Computed values

the study of doping limits (r2SCAN+rVV10, against HSE06's band edges) predicts that Cu$_2$SnCl$_4$ in I422 has an n-type doping limit below the CBM of 1.69 eV.